{"formula": "gas-phase dissociative electron attachment e⁻ + SbMe2(OSiMe3) → SbMe2⁻ + OSiMe3", "xc": "PBE0-D3(BJ)//ωB97X-D3(BJ)", "remark": "not checked against measurements", "thermochemical onset at 0 K [eV]": 2.79}
{"formula": "gas-phase dissociative ionization e⁻ + BMe2(NiPr2) → BMe(NiPr2) + CH3⁺ + 2 e⁻", "xc": "ωB97M-V//ωB97X-D3(BJ)", "remark": "not checked against measurements", "thermochemical onset at 0 K [eV]": 14.05}
{"formula": "gas-phase ion-pair formation e⁻ + CrCp(NH2) → CrCp⁺ + NH2⁻ + e⁻", "xc": "ωB97M-V//ωB97X-D3(BJ)", "remark": "not checked against measurements", "thermochemical onset at 0 K [eV]": 9.28}
{"formula": "gas-phase dissociative electron attachment e⁻ + AsMe2(OtBu) → AsMe2⁻ + OtBu", "xc": "PBE0-D3(BJ)//ωB97X-D3(BJ)", "remark": "not checked against measurements", "thermochemical onset at 0 K [eV]": 2.40}
{"formula": "gas-phase dissociative electron attachment e⁻ + IrCp(CO)(NCMe) → IrCp(NCMe)⁻ + CO", "case": "NCMe: acetonitrile", "xc": "B2GP-PLYP-D3(BJ)//ωB97X-D3(BJ)", "remark": "not checked against measurements", "thermochemical onset at 0 K [eV]": 1.30}
{"formula": "gas-phase ion-pair formation e⁻ + HfI(NMe2)3 → HfI(NMe2)2⁻ + NMe2⁺ (rearranged) + e⁻", "xc": "r²SCAN-D4//ωB97X-D3(BJ)", "remark": "not checked against measurements", "thermochemical onset at 0 K [eV]": 9.66}
{"formula": "gas-phase dissociative ionization e⁻ + VEtCl3 → VEtCl2 + Cl⁺ + 2 e⁻", "xc": "CCSD(T)//ωB97X-D3(BJ)", "remark": "not checked against measurements; some of this molecule's thresholds have a large triples correction", "thermochemical onset at 0 K [eV]": 16.38}
{"formula": "gas-phase dissociative ionization e⁻ + Si(SiMe3)Cl3 → Si(SiMe3)Cl2 + Cl⁺ + 2 e⁻", "xc": "CCSD(T)//ωB97X-D3(BJ)", "remark": "not checked against measurements", "thermochemical onset at 0 K [eV]": 17.53}